With r2SCAN linear response, mean field, we obtain for Cs2NaWCl6 in Fm-3m (transition: Néel) a mean-field Néel temperature by linear response of 14 K.
Calculations on Br₂Cl₂K₂Ni in No. 139 with r2SCAN linear response, mean field yield a mean-field Néel temperature by linear response of 511 K.
With r2SCAN linear response, mean field, we obtain for K2NiF4-type O₄Sr₂V (transition: Néel) a mean-field Néel temperature by linear response of 248 K.
With r2SCAN linear response, mean field, we obtain for CrO in P42/mmc (transition: Néel) a mean-field Néel temperature by linear response of 787 K.
Calculations on CaO₃Re in No. 167 with r2SCAN linear response, mean field yield a mean-field Néel temperature by linear response of 1187 K.
Calculations on AgFe₂KTe₄ in No. 3 with r2SCAN linear response, mean field yield a mean-field Néel temperature by linear response of 1454 K.
With r2SCAN linear response, mean field, we obtain for Br₂Ca₃Fe₂O₅ in No. 65 a mean-field Néel temperature by linear response of 1276 K.
With r2SCAN linear response, mean field, we obtain for F₂Pd in No. 141 a mean-field Néel temperature by linear response of 536 K.